r2SCANh run on Ba5Ta4O15 in P-3m1 finished: net spin moment = 0.00 μB/atom